{"formula": "the reaction Rh(chd)* + O* → Rh* + cyclo[CH(O)CHCH2CH2CHCH]* on Rh(100)", "case": "chd: 1,3-cyclohexadiene", "xc": "harmonic transition-state theory on rev-vdW-DF2", "remark": "this method missed its lab check on barriers; the saddle is only one stage's, and another may be higher; a lower path, on which other bonds change too, may exist; the barrier may be too low, as DFT didn't follow the whole path; the barrier may be far too high, as the path may not begin at the reactant's lowest pose; DFT didn't follow the whole path", "log10 of the forward rate constant in s⁻¹ (200 °C, per site at unit coverages)": -6.0, "log10 of the forward rate constant in s⁻¹ (300 °C, per site at unit coverages)": -2.8, "log10 of the forward rate constant in s⁻¹ (400 °C, per site at unit coverages)": -0.6, "log10 of the backward rate constant in s⁻¹ (300 °C, per site at unit coverages)": 3.3}